{"formula": "Y4Cu3AgSe8", "sg": "P3m1", "xc": "DFT-r2SCAN", "remark": "doubtful", "effective mass of electrons [m_e]": 0.80}
{"formula": "Pb3Ti2SnO9", "sg": "Cm", "xc": "DFT-PBEsol", "remark": "doubtful", "effective mass of electrons [m_e]": 1.38}
{"formula": "PdP2S6", "sg": "C2", "xc": "rVV10", "effective mass of electrons [m_e]": 0.58}
{"formula": "KTlHgSnTe4", "sg": "I222", "xc": "DFT (LDA)", "effective mass of electrons [m_e]": 0.18}
{"formula": "SnSi2GeSe8", "sg": "C2", "xc": "DFT-r2SCAN", "effective mass of electrons [m_e]": 0.79}
{"formula": "ScTl5S4", "sg": "C2/m", "case": "free-standing 2D crystal, 2L", "xc": "DFT-HSE06", "effective mass of electrons [m_e]": 0.36}
{"formula": "MgCd2Hg2S5", "sg": "Imm2", "xc": "BEEF-vdW", "effective mass of electrons [m_e]": 0.12}
{"formula": "Sr6TiMnSn2O14", "sg": "Amm2", "xc": "r2SCAN+rVV10", "effective mass of electrons [m_e]": 0.50}
{"formula": "ordered Cd0.6Zn0.4Te", "sg": "I-4m2", "xc": "DFT-PBEsol", "effective mass of electrons [m_e]": 0.07}
{"formula": "B4P3N", "sg": "Imm2", "xc": "r2SCAN-L", "effective mass of electrons [m_e]": 0.41}
{"formula": "InAl4Sb5", "sg": "Imm2", "xc": "r2SCAN+D4", "remark": "doubtful", "effective mass of electrons [m_e]": 0.29}
{"formula": "Cs3Ag2Cl3I2", "sg": "I4/mmm", "xc": "mTASK", "effective mass of electrons [m_e]": 0.41}
{"formula": "boron monoselenide (BSe)", "sg": "P-3m1", "case": "free-standing 2D crystal, 2L", "xc": "r2SCAN+D3(BJ)", "effective mass of electrons [m_e]": 0.35}
{"formula": "CdAl4SbP3Se", "sg": "Pm", "xc": "DFT-PBEsol", "remark": "doubtful", "effective mass of electrons [m_e]": 0.36}
{"formula": "CdGeTeO6", "sg": "P312", "xc": "HISS", "effective mass of electrons [m_e]": 0.32}
{"formula": "ordered Cs0.75K0.25Au", "sg": "Im-3m", "xc": "DFT-PBEsol", "remark": "doubtful: the gap is so narrow that the bands may be inverted", "effective mass of electrons [m_e]": 0.26}
{"formula": "Al2InAs3", "sg": "Cmc2_1", "xc": "DFT (LDA)", "effective mass of electrons [m_e]": 0.08}
{"formula": "Si11Ge", "sg": "C2", "xc": "DFT-r2SCAN", "effective mass of electrons [m_e]": 0.22}
{"formula": "SnCd2HgSe4", "sg": "I-4", "xc": "DFT-PBEsol", "effective mass of electrons [m_e]": 0.27}
{"formula": "scandium oxyiodide (ScOI)", "sg": "C2/m", "xc": "r2SCAN+D3(BJ)", "effective mass of electrons [m_e]": 1.57}
{"formula": "Ga2SSeTe", "sg": "Cc", "xc": "DFT-PBEsol", "effective mass of electrons [m_e]": 0.22}
{"formula": "NbTeSeI2", "sg": "C2/m", "xc": "r2SCAN+D3(BJ)", "effective mass of electrons [m_e]": 0.68}
{"formula": "Al5P3AsSb", "sg": "R3m", "xc": "DFT-r2SCAN", "effective mass of electrons [m_e]": 0.34}
{"formula": "In2PbF4", "sg": "I4/mmm", "xc": "rev-vdW-DF2", "effective mass of electrons [m_e]": 0.30}